Calculated properties

crystal & case & theory & remark & log10 of the forward rate constant in s⁻¹ (200 °C) & log10 of the forward rate constant in s⁻¹ (300 °C) & log10 of the forward rate constant in s⁻¹ (400 °C) \\
\hline
*CH3CH(CH3)OH → *CH3C(CH3)OH + *H on PF3*-precovered Mo(110), 3.6 PF3* nm⁻² & cell cross-section 1.12 nm^2 & harmonic transition-state theory on r2SCAN+rVV10//rev-vdW-DF2 & the same calculation in rev-vdW-DF2 missed its lab check on clean surfaces' barriers; may be too fast, as any rise to the separated fragments isn't counted & 4.2 & 5.6 & 6.6 \\
reaction IrCp(CO)2* → Ir(CO)2* + (Cp)* on Ir(111) precovered with 1.2 (Cp) per nm² & cell cross-section 1.61 nm^2 & harmonic transition-state theory on RPBE//rev-vdW-DF2 & an adsorbate's ring lies on the surface, and has nearly left its metal; may be too fast, as any rise to the separated fragments isn't counted & 8.2 & 9.1 & 9.8 \\